DFT results

Within HSE06 on r²SCAN geometries, an O atom (bonded to 4 In at 2.16 to 2.23 Å) in a-InGaZnO₄ at a low density of 5.24 g/cm³ (defect-free, quenched sample 8) (remark: such values missed their lab check; a learned potential made the glass) is found to have a ¹⁷O quadrupole coupling C_Q (eQV_zz/h) of 1.91 MHz.